{"compound": "Bi4UNb10TcO36", "space_group": "P-1, #2", "method": "HSE06", "calculated electronic band gap [eV]": 2.76}